- wurtzite ZnO, Pt atom occupying a Zn lattice site, charge +1, spin 1/2, about Cs symmetry, nucleus: Zn with 4 O at 1.96 to 2.01 Å, 3.05 Å from the atom with the most spin, mean of 2 alike: PBEsol on HSE06 geometries quadrupole coupling eQVzz/h of ⁶⁷Zn 8.15 MHz, net spin on the atom (in its Voronoi cell) 0.014 electrons